Simulation summary

ordered InAs0.25P0.75 (P-43m), chlorine interstitial by r2SCAN+rVV10, against HSE06's band edges -> EC − ED 0.26 eV, EA − EV 0.88 eV, trap depth of the deepest defect level, relative to the nearest band edge 0.26 eV
ordered In0.875Ga0.125P (F-43m), lithium interstitial by a hydrogen-like model (on r2SCAN+rVV10's band mass) (remark: a hydrogen-like estimate) -> EC − ED 0.01 eV, trap depth of the deepest defect level, relative to the nearest band edge 0.01 eV
dysprosium oxide (P-3m1), copper interstitial by r2SCAN, against HSE06's band edges (remark: 4f levels left out) -> EC − ED 1.11 eV, EA − EV 4.64 eV, trap depth of the deepest defect level, relative to the nearest band edge 1.50 eV
alacranite (As8S9) (P2/c), interstitial Cl by r2SCAN+rVV10, against HSE06's band edges -> EC − ED 1.58 eV, EA − EV 0.90 eV, trap depth of the deepest defect level, relative to the nearest band edge 0.90 eV
SnAg2Te2Se (Cmc21), nickel interstitial by r2SCAN+rVV10, against HSE06's band edges -> EC − ED 0.04 eV, trap depth of the deepest defect level, relative to the nearest band edge 0.04 eV
2H-SiC (P63mc), interstitial Ni by r2SCAN, against HSE06's band edges -> EC − ED 2.32 eV, trap depth of the deepest defect level, relative to the nearest band edge 0.85 eV
chalcopyrite ZnGeSb2, copper interstitial by a hydrogen-like model (on r2SCAN's band mass) (remark: a hydrogen-like estimate) -> EC − ED 0.00 eV, trap depth of the deepest defect level, relative to the nearest band edge 0.00 eV
Si19Te8 (R3c), substitutional arsenic impurity at the tellurium site by r2SCAN, against HSE06's band edges -> EC − ED 1.02 eV, EA − EV 0.39 eV, trap depth of the deepest defect level, relative to the nearest band edge 0.39 eV
ordered Mg0.2Hg0.8S (I-4m2), arsenic interstitial by a hydrogen-like model (on r2SCAN+rVV10's band mass) (remark: a hydrogen-like estimate) -> EC − ED 0.01 eV, trap depth of the deepest defect level, relative to the nearest band edge 0.01 eV
Cu2P7 (C2/m), Hf on P's site by r2SCAN, against HSE06's band edges -> EC − ED 0.59 eV, EA − EV 1.27 eV, trap depth of the deepest defect level, relative to the nearest band edge 0.59 eV
Al3YN4 (Cm), substitutional beryllium impurity at the aluminum site by r2SCAN, against HSE06's band edges -> EC − ED 2.83 eV, trap depth of the deepest defect level, relative to the nearest band edge 1.18 eV, EA − EV 1.18 eV
C5H7ON3S·3H2O (P-1), substitutional aluminum impurity at the carbon site by r2SCAN+rVV10, against HSE06's band edges -> EC − ED 3.65 eV, EA − EV 2.05 eV, trap depth of the deepest defect level, relative to the nearest band edge 2.05 eV, defect PL peak position 1.46 eV, classical carrier capture barrier ΔEb 0.76 eV